Computed values

formula  theory  remark  minimum energy thermochemically required for the reaction at 0 K [eV]
CBrI⁺ + F + 2e⁻ channel in electron ionization of gaseous CFBrI  PBE0-D3(BJ)//ωB97X-D3(BJ)  not checked against measurements  12.70